The added Co atom (originally bonded to 4 Cl) carrying 2 PEt3 on CoCl2(10-14) with an extra CoCl2 formula unit (lateral cell area of 1.49 nm²) was studied in r²SCAN+rVV10 (remark: another spin state is close in energy), where its Bader atomic charge of Co equals 0.93 e, its total Bader charge of the ligands equals 0.48 e, its Δz(Co), outward positive equals 1.58 angstrom, its shortest Co-surface bond distance, d_min equals 2.24 angstrom and its number of remaining Co–surface bonds equals 2.